Calculated properties

Formula, Symmetry, System, expt., Method, Remark, Theoretical band gap [eV]
hcp Pb(0001), P6₃/mmc, 17.9 Å film, "bulk Pb (phase not stated): band gap 0 eV (a metal, no gap)", PBEsol, -, 0.00
Pb₅S₄Se, R-3m, -, -, PBE, -, 0.28
thortveitite-type In2Ge2O7, C2/m, "(110) surface, 15.9 Å film", bulk In2Ge2O7 (C2/m): band gap 4.43 eV, HSE06@PBE, -, 3.13
GeSb₂Se₂Te₂, R3m, "sheet, 2 layers", -, HSE06, doubtful: the gap is so narrow that the bands may be crossed or inverted, 0.09